Calculated properties

According to r2SCAN-D4//ωB97X-D3(BJ), dissociative electron attachment to gas-phase SnCl2I2 yielding SnClI2⁻ + Cl (remark: not checked against measurements) has a thermochemical threshold energy at 0 K of -0.49 eV. At the PBE0-D3(BJ)//ωB97X-D3(BJ) level, the gas-phase dissociative ionization e⁻ + RhCp(CO)(PMe3) → RhCp(PMe3)⁺ + CO + 2 e⁻ (remark: not checked against measurements) shows a thermochemical threshold energy at 0 K of 8.26 eV. According to r2SCAN-D4//ωB97X-D3(BJ), the gas-phase dissociative electron attachment e⁻ + 1-C4F8 → CF2CFCF2⁻ + CF3 (parent molecule: octafluoro-1-butene) (remark: not checked against measurements) has a thermochemical threshold energy at 0 K of 2.09 eV. At the CCSD(T)//ωB97X-D3(BJ) level, the TiF⁺ + F + 2e⁻ channel in electron ionization of gaseous TiF2 (remark: not checked against measurements) shows a thermochemical threshold energy at 0 K of 13.51 eV. At the B2GP-PLYP-D3(BJ)//ωB97X-D3(BJ) level, the gas-phase dissociative ionization e⁻ + Ga(O)Me → GaMe⁺ + O + 2 e⁻ (remark: not checked against measurements) shows a thermochemical threshold energy at 0 K of 12.24 eV. According to r2SCAN-D4//ωB97X-D3(BJ), the gas-phase dissociative ionization e⁻ + PHBr → PBr + H⁺ + 2 e⁻ (remark: not checked against measurements) has a thermochemical threshold energy at 0 K of 16.60 eV. At the B2GP-PLYP-D3(BJ)//ωB97X-D3(BJ) level, the gas-phase dissociative ionization e⁻ + SiH2Me → SiHMe + H⁺ + 2 e⁻ (remark: not checked against measurements) shows a thermochemical threshold energy at 0 K of 16.47 eV. At the PBE0-D3(BJ)//ωB97X-D3(BJ) level, the gas-phase dissociative ionization e⁻ + BF2Br → BFBr⁺ + F + 2 e⁻ (remark: not checked against measurements) shows a thermochemical threshold energy at 0 K of 14.79 eV. At the CCSD(T)//ωB97X-D3(BJ) level, the gas-phase ion-pair formation e⁻ + AlH3(SMe2) → AlH2(SMe2)⁺ + H⁻ + e⁻ (remark: not checked against measurements) shows a thermochemical threshold energy at 0 K of 8.45 eV. According to B2GP-PLYP-D3(BJ)//ωB97X-D3(BJ), dissociative electron attachment to gas-phase POBr2 yielding PBr2⁻ + O (remark: not checked against measurements) has a thermochemical threshold energy at 0 K of 3.05 eV. According to PBE0-D3(BJ)//ωB97X-D3(BJ), the gas-phase dissociative electron attachment e⁻ + RuOI2 → RuI2⁻ + O (remark: not checked against measurements; a ground state's spin is unsure) has a thermochemical threshold energy at 0 K of 1.42 eV. According to PBE0-D3(BJ)//ωB97X-D3(BJ), electron-impact ion-pair formation from gas-phase CHCl2Br giving CHClBr⁺ and Cl⁻ (remark: not checked against measurements) has a thermochemical threshold energy at 0 K of 7.79 eV. According to CCSD(T)//ωB97X-D3(BJ), electron ionization of gaseous B(SiH3)2 with neutral loss of B(SiH3) to leave SiH3⁺ and 2 free electrons (remark: not checked against measurements; a structure keeps a stray imaginary mode) has a thermochemical threshold energy at 0 K of 11.25 eV. According to CCSD(T)//ωB97X-D3(BJ), the dissociative ionization channel e⁻ + Ca(O2CH) → O2CH⁺ + Ca + 2e⁻ (gas phase, rearranged cation) (remark: not checked against measurements) has a thermochemical threshold energy at 0 K of 12.27 eV. According to B2GP-PLYP-D3(BJ)//ωB97X-D3(BJ), the gas-phase dissociative electron attachment e⁻ + SnF4(py) → SnF3(py)⁻ (as loosely held pieces) + F (py: pyridine) (remark: not checked against measurements) has a thermochemical threshold energy at 0 K of 1.17 eV. At the PBE0-D3(BJ)//ωB97X-D3(BJ) level, non-resonant production of the fragment ion pair Cu⁺ + NH2⁻ by electron impact on gaseous Cu(NH2) (remark: not checked against measurements) shows a thermochemical threshold energy at 0 K of 9.84 eV. At the B2GP-PLYP-D3(BJ)//ωB97X-D3(BJ) level, dissociative electron attachment to gas-phase TiO yielding O⁻ and Ti (remark: not checked against measurements; a ground state's spin is unsure) shows a thermochemical threshold energy at 0 K of 5.48 eV. At the r2SCAN-D4//ωB97X-D3(BJ) level, the gas-phase reaction e + Ga(AsH3) → Ga⁺ + AsH3 + 2e (remark: not checked against measurements) shows a thermochemical threshold energy at 0 K of 6.43 eV. According to B2GP-PLYP-D3(BJ)//ωB97X-D3(BJ), electron-attachment-induced fragmentation of gaseous Se(NH2) into NH2⁻ and a neutral selenium atom (remark: not checked against measurements) has a thermochemical threshold energy at 0 K of 2.03 eV. According to r2SCAN-D4//ωB97X-D3(BJ), the gas-phase dissociative electron attachment e⁻ + Mo(CO)(PF3) → Mo(CO) + PF3⁻ (remark: not checked against measurements; a ground state's spin is unsure) has a thermochemical threshold energy at 0 K of 1.80 eV. According to ωB97M-V//ωB97X-D3(BJ), the gas-phase dissociative electron attachment e⁻ + WO2Me → WO2 + CH3⁻ (remark: not checked against measurements; spin-contaminated) has a thermochemical threshold energy at 0 K of 3.37 eV. At the ωB97M-V//ωB97X-D3(BJ) level, the gas-phase ion-pair formation e⁻ + Zn(MeCp)2 → Zn(MeCp)⁺ + MeCp⁻ + e⁻ (remark: not checked against measurements) shows a thermochemical threshold energy at 0 K of 8.24 eV. According to CCSD(T)//ωB97X-D3(BJ), the gas-phase dissociative ionization e⁻ + nBuNH2 → nBu + NH2⁺ + 2 e⁻ (parent molecule: butylamine) has a thermochemical threshold energy at 0 K of 14.71 eV. According to r2SCAN-D4//ωB97X-D3(BJ), the B(NH2)2⁺ + H + 2e⁻ channel in electron ionization of gaseous BH(NH2)2 (remark: not checked against measurements) has a thermochemical threshold energy at 0 K of 10.28 eV.